DFT results

Calculations on C14H6S4 in C2/c with r2SCAN+rVV10 yield a m*_DOS (electrons) of 4.8 m0, a conduction band effective density of states Nc at 300 K of 2.7e+20 cm^-3, an energy separation to the next conduction band of 0.01 eV, a hole effective mass of 2.4 m0, a m*_DOS,h of 5.6 m0 and a hole effective density of states (Nv) at 300 K of 3.3e+20 cm^-3.